First-principles data

[PBE0-D3(BJ)] gas-phase reaction GaH3(PH3) → GaH3 + PH3: Ga-P distance to the leaving ligand in the reactant = 2.522 Å, total Wiberg-Mayer bond order to the leaving ligand = 0.59, relaxed force constant of the bond that breaks = 51 N/m, Bader charge on the leaving ligand in the reactant = 0.13 e, electronic dissociation energy to unrelaxed fragments = 76 kJ/mol
[PBE0-D3(BJ)] the gas-phase reaction GaF3(PMe3) → GaF3 + PMe3: Ga-P distance to the leaving ligand in the reactant = 2.386 Å, total Wiberg-Mayer bond order to the leaving ligand = 0.64, relaxed force constant of the bond that breaks = 117 N/m, Bader charge on the leaving ligand in the reactant = 0.34 e, electronic dissociation energy to unrelaxed fragments = 237 kJ/mol